Simulation summary

At the SevenNet-l3i5 (machine-learned potential) level, F3 H5 Lu8 O8 [R3m] shows a Hill-averaged shear modulus GH of 54.74 GPa, a VRH Young's modulus of 143.8 GPa, a highest Γ-point phonon frequency of the simulation cell of 1285 cm⁻¹, a mixing energy relative to LuOF and LuOH in the R3̄m structure of 27.23 meV atom⁻¹, a Poisson's ratio (Voigt–Reuss–Hill average) of 0.314 and a longitudinal sound velocity vl (polycrystalline) of 4.715 km s⁻¹. According to PET-OMAD-S (machine-learned potential), Ba2 Ca1 La1 Te4 [P2/m] has a Hill-averaged shear modulus GH of 19.28 GPa, a VRH Young's modulus of 49.51 GPa, a Poisson's ratio (Voigt–Reuss–Hill average) of 0.284, a longitudinal sound velocity vl (polycrystalline) of 3.408 km s⁻¹, an aggregate shear-wave velocity VS of 1.873 km s⁻¹ and a Debye temperature (elastic) of 187.5 K. According to MACE-MPA-0 (machine-learned potential), Mo5 Ta2 [R3̄m] has a Hill-averaged shear modulus GH of 111.2 GPa, a VRH Young's modulus of 297.7 GPa, a c11 of 447.5 GPa, a c12 of 224.0 GPa, a c13 of 250.1 GPa and a c33 of 418.2 GPa. According to PBEsol, As3 Bi1 Na4 Rb8 [Imm2] has a Hill-averaged shear modulus GH of 8.16 GPa, a VRH Young's modulus of 20.47 GPa, a highest Γ-point phonon frequency of the simulation cell of 158.6 cm⁻¹, a mixing energy relative to Rb₂NaBi and Rb₂NaAs in the P63/mmc structure of 7.070 meV atom⁻¹, a Poisson's ratio (Voigt–Reuss–Hill average) of 0.254 and a longitudinal sound velocity vl (polycrystalline) of 2.696 km s⁻¹. At the PET-OMAD-S (machine-learned potential) level, ZrTi3Pt4Pd8 [I4/mmm] shows a Hill-averaged shear modulus GH of 97.99 GPa, a VRH Young's modulus of 252.8 GPa, a highest Γ-point phonon frequency of the simulation cell of 211.9 cm⁻¹, a mixing energy relative to ZrPtPd₂ and TiPtPd₂ in the P4/mmm structure of 4.278 meV atom⁻¹, a Poisson's ratio (Voigt–Reuss–Hill average) of 0.290 and a longitudinal sound velocity vl (polycrystalline) of 5.042 km s⁻¹. At the SevenNet-l3i5 (machine-learned potential) level, Mo5 Ti3 [C2/m] shows a Hill-averaged shear modulus GH of 34.32 GPa, a VRH Young's modulus of 97.34 GPa, a Poisson's ratio (Voigt–Reuss–Hill average) of 0.418, a longitudinal sound velocity vl (polycrystalline) of 5.472 km s⁻¹, an aggregate shear-wave velocity VS of 2.054 km s⁻¹ and a Debye temperature (elastic) of 275.9 K. At the PET-MAD-S 1.6 (machine-learned potential) level, LaYGeSe [R3m] shows a Hill-averaged shear modulus GH of 35.77 GPa, a VRH Young's modulus of 88.93 GPa, a c11 of 101.3 GPa, a c12 of 28.97 GPa, a c13 of 39.79 GPa and a c33 of 99.94 GPa. According to EAM (force field), Ag6 Al1 [I4/mmm] has a Hill-averaged shear modulus GH of 30.19 GPa, a VRH Young's modulus of 82.29 GPa, a c11 of 151.1 GPa, a c12 of 60.35 GPa, a c13 of 88.56 GPa and a c33 of 122.3 GPa. At the MACE-MPA-0 (machine-learned potential) level, Cu1 Hg2 In1 Se4 [Cm] shows a Hill-averaged shear modulus GH of 12.88 GPa, a VRH Young's modulus of 34.90 GPa, a Poisson's ratio (Voigt–Reuss–Hill average) of 0.355, a longitudinal sound velocity vl (polycrystalline) of 2.942 km s⁻¹, an aggregate shear-wave velocity VS of 1.396 km s⁻¹ and a Debye temperature (elastic) of 153.8 K. According to PBEsol, Bi1 In1 Na2 Se4 [P2/m] has a Hill-averaged shear modulus GH of 22.93 GPa, a VRH Young's modulus of 57.55 GPa and a Poisson's ratio (Voigt–Reuss–Hill average) of 0.255. At the PET-OMat-S (machine-learned potential) level, Cu1 Ga1 V2 [P2₁/m] shows a Hill-averaged shear modulus GH of 47.77 GPa, a VRH Young's modulus of 128.3 GPa, a Poisson's ratio (Voigt–Reuss–Hill average) of 0.343, a longitudinal sound velocity vl (polycrystalline) of 5.256 km s⁻¹, an aggregate shear-wave velocity VS of 2.570 km s⁻¹ and a Debye temperature (elastic) of 361.0 K. According to MACE-MPA-0 (machine-learned potential), Ta2WC3 [I4/mmm] has a Hill-averaged shear modulus GH of 189.7 GPa, a VRH Young's modulus of 491.4 GPa, a c11 of 649.7 GPa, a c12 of 326.9 GPa, a c13 of 224.4 GPa and a c33 of 746.0 GPa.